Simulation summary

[ωB97M-V//ωB97X-D3(BJ)] gas-phase ion-pair formation e⁻ + TeH(NMe2) → TeH⁻ + NMe2⁺ + e⁻ (remark: not checked against measurements; a ground state's spin is unsure; the ion is taken intact, though it has a lower isomer): thermochemical reaction threshold ΔE(0 K) = 8.46 eV
[DFT-r2SCAN] a-InGaZnO (In:Ga:Zn = 3:1:1), In atom (bonded to 5 O; 3.40 Å from the defect) at an O vacancy holding one H (charge +1; as H on metal; the missing O was bonded to 2 In and 2 Zn; nearest metals Zn at 2.0 Å, In at 2.1 Å, In at 2.4 Å, Zn at 2.6 Å and Zn at 3.1 Å) (remark: such values missed their lab check, which had only other elements; a learned potential made the glass): ¹¹⁵In C_Q = 146 MHz, quadrupolar asymmetry = 0.28
[PBEsol ΔSCF on r2SCAN geometries] HfZrO4 in Pc, Rh on Hf's site, polar orthorhombic phase, Hf and Zr in alternate (001) planes, charge -1, atom: O with 1 Rh at 1.99 Å and 2 Zr at 2.02 to 2.16 Å, 2.0 Å from the defect (remark: such values missed their lab check): O 1s BE shift referenced to the same crystallographic site in the pristine host = 0.13 eV, O 1s core-level shift with respect to the site-averaged pristine bulk value = -0.10 eV
[rev-vdW-DF2] Ni_Al defect 5.5 Å beneath the Al-terminated (110) surface of γ-TiAl, Miller indices in the 4-atom cell setting (remark: this method missed its lab check on pure metals): ΔE_subst with ferromagnetic Ni(s) as source and Al(s) as sink = 0.35 eV
[DFT-r2SCAN] a-InGaZnO (In:Ga:Zn = 1:3:6), O atom (bonded to 1 In and 3 Zn; 3.11 Å from the defect) at interstitial H (charge -1; as H on metal; nearest metals Ga at 1.6 Å, Zn at 1.9 Å, Ga at 2.5 Å, Zn at 3.2 Å and Zn at 3.5 Å) (remark: not checked against measurements; a learned potential made the glass; usually not the lowest form at this charge; without the cell's charged background, about 0.2 eV higher per unit of positive charge; with the core hole its sign may differ): initial-state contribution to the O 1s binding energy shift from the average over O atoms in the defect-free film = 0.39 eV, initial-state oxygen 1s core-electron binding energy minus that of the same atom without the defect = -0.08 eV
[transition-state theory on optB88-vdW//r2SCAN+rVV10] amorphous Si3N4 with 4.3 NH2 and 4.3 NH per nm², H2 adsorbed on a full inhibitor layer of 1,2,4-triazole (bound by triazole + NH2* → C2H2N3* + NH3; 3.4 per nm²), 1.16 nm² cell, gas at 10 Pa (remark: r2SCAN+rVV10 missed its lab check on layers' densities and losses; one patch of a glass that a learned potential made; the slab has a lower form): log10 of the equilibrium fractional coverage of the molecular (non-dissociated) precursor state at 250 °C, ignoring its reactions = -8.0
[optB88-vdW//rev-vdW-DF2] adsorbed SiCl on tetragonal MoSi2(112) (Si termination, 14.5 O/nm² preadsorbed), periodic surface cell of 1.24 square nanometres (remark: the same calculation in rev-vdW-DF2 missed its lab check on clean surfaces; the surface itself rearranges; the layer rearranges into a higher form than its reference, and a lower one may exist; the layer has a lower arrangement that the search missed; may include a further rebuilding of the surface): formation energy E_f with respect to gaseous SiH4, HCl and H2 = -0.62 eV, coverage-induced change in adsorption energy from the clean surface (positive if weaker) = 0.36 eV
[r2SCAN+rVV10] In6 supported on H-capped Si(111), with a single H atom per top-layer Si atom, putative global minimum, unreacted with the surface (remark: this method missed its lab check; a larger cell may hold a lower, longer shape): energy released per atom when isolated adatoms aggregate into the cluster (positive if exothermic) = 0.97 eV, cohesive energy per atom of the adsorbed cluster, including its bonding to the surface, vs. free atoms (positive = bound) = 1.73 eV
[DFT-r2SCAN] an O vacancy near the interface of amorphous Al2O3 on β-Ga2O3(-201), 1.0 Å into the amorphous Al2O3 from interface 2, at a site bonded to 3 Al, Fermi level at the VBM of β-Ga2O3, against O2 molecules (remark: one site in one model; not checked against measurements): defect formation energy E_f for q = +1 = 3.56 eV, defect formation energy E_f for q = 0 = 6.79 eV
[r2SCAN+rVV10] H-covered Si(111), reaction H* + H* → H2(g) (recombinative desorption) at two neighbouring top atoms (Si-H and Ge-H), 1.15 nm² cell: ZPE correction to Ea = -0.10 eV, ZPE correction to the reaction energy, with separated products as the final state = -0.15 eV
[DFT-HSE06] interstitial H near the interface of SiO2 on Si(001) under 1.5% biaxial tension, 8.2 Å into the Si from interface 1, bonded to 2 Si at charge +1, bonded to 1 Si at charge -1 (remark: one site in one model; a metastable level; this method missed its lab check): (0/-1) charge transition level above the a-SiO2 VBM = 4.17 eV, trap level (0/-1) below EC of a-SiO2 = 3.31 eV
[DFT-r2SCAN] wurtzite GaN in P63mc, F-on-N substitution, charge +2, atom: Ga with 3 N at 1.88 to 1.89 Å and 1 F at 2.20 Å, 2.2 Å from the defect: net Bader charge on Ga in the ground state = 1.62 e, Bader charge difference Δq of Ga (defective minus pristine crystal) = 0.01 e
[HSE06 on r2SCAN+rVV10 geometries] scandium-doped GaN, hexagonal BN-like polymorph with planarity enforced, 50% cation-site doping, epitaxial constraint: wurtzite-phase (0001), biaxial strain 0%, single quasirandom configuration, Ga24Sc24N48 (remark: not checked against measurements): energy referenced to the wurtzite film = 183.3 meV per formula unit
[DFT-r2SCAN] molybdenum phosphide MoP in P-6m2, freestanding [0001]-oriented nanowire, 0.96 nm in diameter,, 16 atoms per unit cell, composition Mo8P8 (remark: not checked against measurements; magnetic here, unlike the bulk, perhaps spuriously): excess energy with respect to bulk at 0 K = 0.862 eV/atom, excess energy normalized by the nominal surface area at 0 K = 2.30 J m⁻²
[harmonic transition-state theory on optB88-vdW//rev-vdW-DF2] dissociation of adsorbed SiFI into adsorbed SiI and adsorbed F on the Si-terminated (021) surface of C49-TiSi2 (indexed with a < c < b) (remark: the same calculation in rev-vdW-DF2 missed its lab check on barriers): 200 °C forward rate constant, log10(k/s⁻¹) = 4.3, 300 °C forward rate constant, log10(k/s⁻¹) = 5.8, 400 °C forward rate constant, log10(k/s⁻¹) = 6.9, log10 of the backward rate constant in site⁻¹ s⁻¹ at 300 °C and unit coverages = 4.3
[detailed balance with unit sticking on optB88-vdW//rev-vdW-DF2] Cl atom adsorbed on the Al/Sc-terminated (111) surface of Al3Sc (remark: the same calculation in rev-vdW-DF2 missed its lab check on binding energies): common logarithm of the desorption rate coefficient k_des in s⁻¹ at 200 °C = -28.3, common logarithm of the desorption rate coefficient k_des in s⁻¹ at 300 °C = -20.9, common logarithm of the desorption rate coefficient k_des in s⁻¹ at 400 °C = -15.8
[DFT (LDA)] P21/c monoclinic phase of Hf0.5Zr0.5O2 with Ce dopants occupying 6.25% of cation sites, epitaxial constraint: polar phase (001), biaxial strain -1%, orientation of lowest energy for this phase, 1 SQS, Hf15Zr15Ce2O64 (remark: not checked against measurements): tr(ε^S)/3 (static, relative) = 18.8, out-of-plane static dielectric constant (constant strain, long axis parallel to the film normal, twofold axis perpendicular to it) = 16.0, mean optical dielectric constant = 5.32, smallest principal component of the clamped static dielectric tensor = 15.7, intermediate principal component of the static permittivity tensor (clamped) = 19.6, ε_max^S (static, largest principal value) = 21.0
[B2GP-PLYP-D3(BJ)//ωB97X-D3(BJ)] gas-phase dissociative ionization e⁻ + Si(OMe)3(OAc) → Si(OMe)2(OAc) + OCH3⁺ (rearranged) + 2 e⁻ (remark: not checked against measurements): thermochemical reaction threshold ΔE(0 K) = 12.21 eV
[ωB97M-V//ωB97X-D3(BJ)] the gas-phase dissociative electron attachment e⁻ + CuF(vtms) → Cu(vtms) + F⁻, vtms: vinyltrimethylsilane (remark: not checked against measurements): thermochemical reaction threshold ΔE(0 K) = 2.40 eV
[r2SCAN+rVV10] bare CoSi2(111), ending in a Si-Co-Si trilayer, surface Co atom (bonded to 7 Si, and to S of the adsorbate; 0.5 Å below the adsorbate-free surface's top heavy atom) beside intact adsorbed thiophene, coverage 0.91 per nm²: minimum Co–Si bond length = 2.29 Å, longest Co–Si bond = 2.38 Å, Co–S bond length to the adsorbate = 2.23 Å
[DFT-PBEsol] P21/c monoclinic phase of ZrO2 with Ce dopants occupying 12.5% of cation sites, epitaxial constraint: polar phase (111), biaxial strain +2%, orientation of lowest energy for this phase, 1 SQS, Zr28Ce4O64 (remark: not checked against measurements): pseudocubic lattice parameter, shortest axis = 5.022 Å, middle pseudocubic lattice parameter = 5.158 Å, maximum pseudocubic lattice parameter = 5.374 Å
[DFT-HSE06] anatase TiO2 in I41/amd, Cu on Ti's site, in its lowest form at each charge (remark: not checked against measurements): relaxation volume at charge -1, Fermi level at the top of the valence band = -0.7 Å^3, defect relaxation volume in charge state -1 at EF = E_CBM = -0.5 Å^3
[HSE06 on r2SCAN geometries] a-InGaZnO (In:Ga:Zn = 2:1:2), Zn atom (bonded to 4 O at 1.82 to 2.32 Å), non-defective cell, melt-quench realization 2 (remark: such values missed their lab check; a learned potential made the glass): ⁶⁷Zn C_Q = -41.2 MHz
[B2GP-PLYP-D3(BJ)//ωB97X-D3(BJ)] gas-phase dissociative ionization e⁻ + Si(O)Me2 → SiMe2⁺ + O + 2 e⁻ (remark: not checked against measurements): thermochemical reaction threshold ΔE(0 K) = 14.24 eV